At the r2SCAN ΔSCF level, an O atom (neighbours Zn at 1.92 Å (which has 4 O), In at 2.09 Å (4 O), In at 2.45 Å (6 O), In at 2.48 Å (5 O); 2.73 Å from the defect) at an O vacancy (charge +2; the missing O was bonded to 2 In and 1 Zn; nearest metals In at 2.2 Å, Zn at 2.3 Å, In at 2.4 Å, Ga at 3.2 Å and In at 3.5 Å) in underdense amorphous InGaZnO4 of density 4.75 g/cm³ (remark: not checked against measurements; a learned potential made the glass; includes a lasting rearrangement of the glass; without the cell's charged background, about 0.2 eV higher per unit of positive charge) shows an O 1s core-level binding energy shift relative to the O average in the defect-free film of 0.02 eV.

According to PBEsol ΔSCF on r2SCAN+rVV10 geometries, an O atom (in C3H5O2; bonded to C, and to Si of the surface) of reacted EtCOOH (split into C3H5O2 (on Si) and H (on O)) on dehydrated amorphous SiO2 with strained, exposed Si sites and 1.4 free OH/nm² (coverage 0.69 per nm²) (remark: not checked against measurements; one small patch, and a learned potential made the glass; the surface is metastable, as it has a lower form; other products may be lower) has a core-level O 1s binding-energy shift (relative to O bonded to C in gaseous EtCOOH) of 0.95 eV.